DFT results

Within PET-MAD, on structures that it relaxed and DFT didn't, orthorhombic CuTbSi2(150) [Cmcm, orthorhombic] (remark: on (150), with the saddle 0.28 eV below the gas) is found to have a H2O dissociation barrier starting from the gas-phase molecule, with energies and relaxed structures from a machine-learned interatomic potential of 0.00 eV.